When KSmO₂ (P6₃/mmc) is calculated with r2SCAN+rVV10 (remark: 4f moments left out), the net magnetic moment is 0.00 μB per atom. We ran r2SCAN on TiPt2Zn (Fm-3m) and found that its net magnetic moment is 0.00 μB per atom. When Li₈(NO₃)₆(O₂) (C2/c) is calculated with r2SCAN+rVV10, the net magnetic moment is 0.00 μB per atom. When LiLaSn₃Te₅ (R3m) is calculated with r2SCAN, the net magnetic moment is 0.00 μB per atom.